DFT results

The reaction 1/2 H2(g) → H(surface) on initially bare Al(100), after adsorbing 9.4 H per nm² (1.27 nm² cell) was studied in r²SCAN+rVV10 (remark: this method missed its lab check), where its ΔE_r averaged over coverage from 0 to this value equals -0.05 eV and its avg. reaction energy, initial coverage 6.3 nm⁻², final coverage as stated equals -0.08 eV.

A Zn atom (bonded to 5 O; 3.16 Å from the defect) at interstitial H (charge -1; as H on metal; nearest metals In at 1.8 Å, In at 1.9 Å, Zn at 2.2 Å, Zn at 2.9 Å and Zn at 3.2 Å) in amorphous oxide with a metal composition of In:Ga:Zn = 1:1:2 was studied in DFT (r2SCAN) (remark: not checked against measurements; a learned potential made the glass; usually not the lowest form at this charge; includes a lasting rearrangement of the glass; without the cell's charged background, about 0.2 eV higher per unit of positive charge; with the core hole its sign may differ), where its Zn 1s binding energy shift in the initial-state approximation, relative to the Zn mean in the pristine film equals -0.58 eV and its initial-state Zn 1s core-level shift (CLS) from the same atom's binding energy in the pristine structure equals 0.00 eV.